Calculations on a (111)-oriented surface of ZrIr in Cmcm with r²SCAN yield an electron work function of 3.86 eV.